With r2SCAN + spin-orbit coupling, we obtain for Cs₂CaTa₆Cl₁₈ (R3̄) a valence-band spin-splitting energy of 0.00 meV, a linear spin-splitting coefficient for holes of 0.00 eV Å, a conduction-band spin splitting of 0.00 meV and a coefficient α of the linear-in-k spin splitting in the conduction band of 0.00 eV Å. With r2SCAN + spin-orbit coupling, we obtain for KAu(IO₃)₄ (C2) a valence-band spin-splitting energy of 28 meV, a conduction-band spin splitting of 12 meV and a coefficient α of the linear-in-k spin splitting in the conduction band of 0.10 eV Å.